Formula  Space group  Case  Method  Mean density of states in a window of roughly ±0.2 eV centred on E_F [states/eV per atom]
NbWMo  C2/m  (110) surface, 7.8 Å film  HSE  0.622